crystal; system; functional; remark; ¹⁷O quadrupole coupling C_Q (eQV_zz/h) [MHz]
amorphous InGaZnO4 of low density (5.53 g/cm³); "O atom (bonded to 2 In, 1 Ga and 1 Zn; 3.13 Å from the defect) at an O vacancy holding one H (charge +1; as H on metal; the missing O was bonded to 2 In and 1 Zn; nearest metals In at 1.9 Å, In at 2.0 Å, In at 3.2 Å, Zn at 3.4 Å and In at 3.4 Å)"; HSE06 on r2SCAN geometries; "such values missed their lab check; a learned potential made the glass; includes a lasting rearrangement of the glass"; -2.91